Calculated properties

rev-vdW-DF2 predicts that the reaction Ru(EtCp)(dmpd)* → Ru(CH3C(CH)CHC(CH2)CH3)(EtCp)* + H* on Ru(10-15) (dmpd: 2,4-dimethylpentadienyl) has a C-H bond length in the transition state (breaking bond) of 1.53 Å, a magnitude of the imaginary vibrational wavenumber at the saddle point, slab kept rigid of 871 cm-1, a Bader charge on the adsorbate in the transition state (net) of -0.28 e and a zero-point energy correction to the forward activation energy of -0.11 eV.

rev-vdW-DF2 gives the surface reaction C<sub>2</sub>H<sub>5</sub>(ads) + O(ads) → CH<sub>3</sub>CH(ads) + OH(ads) on Mo(110) a C-H bond length in the transition state (breaking bond) of 1.56 Å, a r(H···O) of the newly forming bond in the transition structure of 1.22 Å, a magnitude of the imaginary vibrational wavenumber at the saddle point, slab kept rigid of 1412 cm-1, a Bader charge on the adsorbate in the transition state (net) of -1.45 e and a zero-point energy correction to the forward activation energy of -0.14 eV.

rev-vdW-DF2 predicts that the loss of one H atom from adsorbed CH<sub>3</sub>CHCHC to the Rh(211) surface, leaving CH<sub>2</sub>CHCHC* and H* has a C-H bond length in the transition state (breaking bond) of 1.34 Å, a magnitude of the imaginary vibrational wavenumber at the saddle point, slab kept rigid of 241 cm-1, a Bader charge on the adsorbate in the transition state (net) of -0.35 e and a zero-point energy correction to the forward activation energy of -0.12 eV.